Computed values

The (10-10) face of CCr<sub>2</sub>Ga (#194) was studied in RPBE, where its non-dissociative N<sub>2</sub> adsorption energy with the RPBE functional equals -0.37 eV.
The (10-14) face of AsErPd (#194) was studied in RPBE, where its non-dissociative N<sub>2</sub> adsorption energy with the RPBE functional equals -0.20 eV.
The (023) face of In<sub>9</sub>Ni<sub>13</sub> (#12) was studied in RPBE, where its non-dissociative N<sub>2</sub> adsorption energy with the RPBE functional equals -0.40 eV.
The (20-1) face of Cd<sub>3</sub>GaSr<sub>2</sub> (#8) was studied in RPBE, where its non-dissociative N<sub>2</sub> adsorption energy with the RPBE functional equals -0.13 eV.